monoclinic ordered Mg0.5Cd0.5Sb2 (space group C2) by r2SCAN+rVV10 → volume 31 Å³/atom
wurtzite-stannite Cu2MgSiSe4 by DFT (r2SCAN) → ΔE_f -0.6 eV atom⁻¹
tetragonal ordered Cd0.75Zn0.25S (space group I-42m), bands: hse06, direction: fastest, kelvin: 300, field: 100, length: 50 by ensemble Monte Carlo (on r2SCAN's valleys corrected by HSE06) → electron ⟨v⟩ over the first 50 nm travelled at F = 100 kV/cm 2.40 10⁷ cm/s, electron mobility parallel to the electric field (Monte Carlo) 530 cm²/Vs
YWN3 (space group Pnma) by DFT (r2SCAN) → ΔE_f -1.2 eV atom⁻¹
La2Th3BSb3 (space group P63/mcm) by DFT (r2SCAN) → ΔE_f -1.0 eV atom⁻¹
monoclinic YThB5 (space group P2_1/c), (1 0 0) surface by DFT (r2SCAN) → γ_surf 1.9 J/m²
rhombohedral Si2S3 (space group R-3) by hybrid DFT (HSE06) → theoretical energy band gap 3.3 eV
monoclinic KSbTe (space group P2_1/m), (1 1 0) surface by r2SCAN+rVV10 (remark: perhaps lowered by a distortion) → γ_surf 0.2 J/m²